First-principles data

Formula, Space group, Case, Method, Result
CuLaMgAsP, No. 8, -, PET-MAD-S 1.6 (machine-learned potential), bulk modulus B 69 GPa
Al2PdPtBa, No. 67, "(110)-oriented surface, 8.9 Å film", PBEsol, surface energy γ 0.95 J/m²